Simulation summary

formula; system; method; remark; ¹⁷O C_Q [MHz]
amorphous InGaZnO4 generated with a cooling rate of 270 K/ps; "O atom (bonded to 1 In, 1 Ga and 1 Zn; 2.57 Å from the defect) at interstitial H (charge -1; as a hydroxyl; nearest metals Ga at 2.4 Å, In at 2.6 Å, In at 2.6 Å, Zn at 3.0 Å and Ga at 3.2 Å)"; LAK on r²SCAN geometries; "such values missed their lab check; a learned potential made the glass; it may ionize in a larger cell; metals trap two of the electrons, and in HSE06 such forms are almost never as stable as charge +1; includes a lasting rearrangement of the glass"; 4.68